Calculated properties

| Compound | Symmetry | Functional | Average phonon frequency of the Mn atoms [cm-1] | Average phonon frequency of the Cr atoms [cm-1] | Average phonon frequency of the O atoms [cm-1] |
|---|---|---|---|---|---|
| triclinic MnCrO3 | P-1, #2 | r2SCAN+U | 273 | 310 | 465 |